First-principles data

Compound, System, Functional, Remark, "Saddle-point energy relative to the initial site, ZPE not included [eV]"
inward diffusion of P at the Si-terminated tetragonal MoSi2(112) surface, "1.2 P atoms/nm², from its most stable site up to 2.15 Å deep to that 2.15 to 4.3 Å deep", r²SCAN+rVV10 on rescaled rev-vdW-DF2 geometries, "not checked against measurements; a host atom moved far off its site; metastable, as a structure with a displaced host atom lies over 1 eV lower; the saddle leads to a state with a displaced host atom; not the effective barrier, as the route passes a lower minimum that would trap the atom", 1.77
diffusion of subsurface S toward the Si-terminated CoSi₂(111) surface, "initial state: most stable subsurface site down to 2.58 Å, final state: most stable surface site, 2.0 S atoms nm⁻²", r²SCAN+rVV10 on rescaled rev-vdW-DF2 geometries, "not checked against measurements; the thin clean slab is slightly more stable with its upper planes slid; metastable, as a structure with a displaced host atom lies over 1 eV lower; a lower route may have been missed; the saddle leads to a state with a displaced host atom; not the effective barrier, as the route passes a lower minimum that would trap the atom", 0.16
outward diffusion of H at the Si-terminated C49-TiSi2(021) surface, "axes a < c < b, the most weakly bound atom of an adsorbed layer of 9.8 H atoms/nm² (8 per cell), with the others left on the surface, from its most stable site up to 2.37 Å deep to that on the surface", BEEF-vdW on rescaled rev-vdW-DF2 geometries, "not checked against measurements; the real surface would probably be partly covered by its own adatoms; metastable, as a structure with another adatom moved lies lower; not the effective barrier, as the route passes a lower minimum that would trap the atom", 0.04